Calculated properties

Within PBEsol, niobium carbide (Nb₂C) in P3̄m1, no. 164 is found to have a DOS near E_F (about ±0.4 eV) of 0.540 states/eV per atom.